Calculated properties

r2SCAN+rVV10 predicts that the Ir(001)/PbTiO3(001)/SrRuO3(001) capacitor, listed top to bottom, with SrO-ended SrRuO3 and tetragonal P4mm PbTiO3, in short circuit (17 cation planes ending in TiO2, cubic perovskite SrRuO3 and fcc Ir electrodes coherently matched to the film, abrupt single-domain model, P pointing from the top interface toward the bottom, plane 1 next to the top interface) (remark: not checked against measurements) has an out-of-plane component of the cation–anion relative polar displacement for cation layer 1 of 0.24 angstrom, an out-of-plane component of the cation–anion relative polar displacement for cation layer 2 of 0.38 angstrom, an out-of-plane component of the cation–anion relative polar displacement for cation layer 3 of 0.29 angstrom, an out-of-plane component of the cation–anion relative polar displacement for cation layer 4 of 0.39 angstrom, an out-of-plane component of the cation–anion relative polar displacement for cation layer 5 of 0.29 angstrom and an out-of-plane component of the cation–anion relative polar displacement for cation layer 6 of 0.38 angstrom.

PBEsol on HSE06 geometries predicts that Zn on Ge's site in rutile GeO2 (space group P42/mnm) (charge +1, spin 3/2, about C2h symmetry, nucleus: Zn with 6 O at 1.95 to 2.06 Å, part of the defect, 2.06 Å from the atom with the most spin) (remark: another electronic state than HSE06's; not a gapped ground state in this method; the isotropic part lacks core polarization) has a ⁶⁷Zn isotropic hyperfine interaction A_iso of -14.3 MHz and a b(⁶⁷Zn) (hyperfine convention A∥ = a + 2b) of 0.53 MHz.

r2SCAN gives interstitial H next to interstitial O in zinc-blende SiGe (space group F-43m) (an ordered alloy, net spin 0 μB at charge +1 and 1 μB at charge 0, in a metastable form at charge +1) (remark: one charge is never the lowest (negative U); such values missed their lab check) a Franck–Condon relaxation energy in charge state 0 after a vertical transition from charge state +1 of 0.16 eV.

r2SCAN gives diffusion of Sb along the (11-21)[1-100] symmetric tilt GB in hcp Ru (remark: this method missed its lab check) a migration energy of the Sb–vacancy pair on Ru sites along [1-100] of 1.92 eV and a migration energy of the Sb–vacancy pair on Ru sites along [11-2-6] of 1.92 eV.

HSE06 predicts that a Ca_Ga-Li_Ga pair in GaN (charge -2, spin 1/2, about Cs symmetry, nucleus: Ga with 4 N at 1.92 to 1.96 Å, 4.65 Å from the atom with the most spin, mean of 2 alike) has a ⁶⁹Ga quadrupole coupling constant of 4.82 MHz, an asymmetry of the EFG tensor of 0.06, a Voronoi atomic spin population ρ of 0.002 electrons, a local p-channel spin population (PAW-sphere projection) of 0.002 electrons and an atomic d spin population ρ_d (PAW sphere) of 0.001 electrons.

r2SCAN+rVV10 gives the band of the Ir-H stretch of IrH bonded to 9 Ir (one mode per cell) at the reacting site after the step Pt(MeCp)Me3 → C9H15Pt* + H* (Pt(MeCp)Me3 dissociates at a C-H bond of the ring's methyl) on (2×2)-O/Ir(111), 0.25 ML in fcc hollow sites (cell area 1.0 nm²) (remark: not checked against measurements; the product may have lower forms) an IR band intensity per simulation cell (electric field along the surface normal) of 1.0 km/mol.

DD-r2SCAN predicts that Li on Be's site in wurtzite BeO (space group P63mc) (net spin 1 μB at charge 0 and 0 μB at charge -1) (remark: from an extrapolated curve; such barriers missed their lab check, and real ones can be far lower) has a classical barrier to hole trapping by the defect in charge state -1, from configuration-coordinate curves of 0.09 eV.

r2SCAN molecular dynamics predicts that the recoil ejection of S from the surface of clean Mo(100) + 10.1 S/nm² (5.7 eV S recoil perpendicular to and away from the surface, outermost site, 4 S–Mo surface bonds, cell area 0.79 nm², 0 K, one run) has a force pulling the S atom back toward the surface at 9.22 fs of 3.12 eV/Å, a force pulling the S atom back toward the surface at 20.33 fs of 3.31 eV/Å, a force pulling the S atom back toward the surface at 35.26 fs of 2.50 eV/Å, a force pulling the S atom back toward the surface at 52.57 fs of 0.90 eV/Å, a force pulling the S atom back toward the surface at 77.73 fs of 0.45 eV/Å and a force pulling the S atom back toward the surface at 111.7 fs of 0.12 eV/Å.

HSE06 gives a Ca_Al-Li_Al pair in AlN (charge -2, spin 1/2, about Cs symmetry, nucleus: N with 2 Al at 1.83 Å, 1 Li at 2.07 Å and 1 Ca at 2.16 Å, with the most spin) an isotropic hyperfine parameter A_iso of ¹⁴N of 23.4 MHz, an axial part b of the ¹⁴N hyperfine interaction (A∥ = a_iso + 2b) of 36.4 MHz, a C_Q(¹⁴N) of 5.92 MHz, an asymmetry of the EFG tensor of 0.26, a Voronoi atomic spin population ρ of 0.787 electrons and a PAW-sphere s spin population of the atom of 0.018 electrons.

HSE06 on r2SCAN geometries gives Zn_i in amorphous Zr2Al2O7 (charge q = +2, average of all cells) (remark: not checked against measurements; a learned potential made the glass; a lower path may be missing) a migration barrier over 10 Å from the lowest-energy site of 2.37 eV.

HSE06 on r2SCAN geometries gives a Zn atom (bonded to 4 O; 2.62 Å from the defect) at interstitial H (charge +1; as a hydroxyl; nearest metals Zn at 2.5 Å, Zn at 2.6 Å, Zn at 2.6 Å, In at 2.6 Å and In at 2.8 Å) in In-Zn-O in the amorphous phase (In:Zn at. ratio 1:1) (remark: such values missed their lab check; a learned potential made the glass) a C_Q(⁶⁷Zn) of 25.5 MHz.

HSE06 on r2SCAN geometries gives a Zn atom (bonded to 4 O; 3.42 Å from the defect) at an O vacancy (charge +2; the missing O was bonded to 4 Zn; nearest metals Zn at 2.0 Å, Zn at 2.4 Å, Zn at 2.8 Å, Zn at 2.8 Å and Zn at 3.1 Å) in In-Zn-O in the amorphous phase (In:Zn at. ratio 1:2) (remark: such values missed their lab check; a learned potential made the glass; includes a lasting rearrangement of the glass) a C_Q(⁶⁷Zn) of 17.9 MHz.